Simulation summary

Within LDA on rescaled PBEsol geometries, cobalt as a solute on the (111) face of Cu [Fm$\bar{3}$m] (fcc-site adsorption of Co on the 12.4 Å wide terraces of unreconstructed (557), A steps ({100} microfacets), 1 adatom per 7.6 Å of step) is found to have a Co site moment, m(Co) of 1.8 μB.
Cobalt as a solute on the (111) face of Ir [Fm$\bar{3}$m] (Co adsorbed at a terrace fcc site, one atom every 8.1 Å along the step direction, unreconstructed stepped (332) surface with 12.5 Å wide terraces separated by close-packed, {111}-microfaceted B steps) was studied in PBEsol, where its Co site moment, m(Co) equals 1.8 μB.
Co diffusion via vacancies in AlRh [Pm$\bar{3}$m] (Rh-site substitutional–vacancy pair, vacancy also on the Rh site) was studied in PBEsol on r2SCAN geometries, where its magnetic moment of Co in the lowest-energy state equals 0 μB.
Within RPBE on rescaled PBEsol geometries, the solute Co on the (111) surface of Pt [Fm-3m] (unreconstructed, with the B step (close-packed, with a triangular microfacet), on the vicinal (332) surface with terraces 12.8 Å wide, one Co per 8.3 Å of step, with Co in place of a top-layer Pt atom in the terrace's middle) is found to have a Co site moment, m(Co) of 2.2 μB.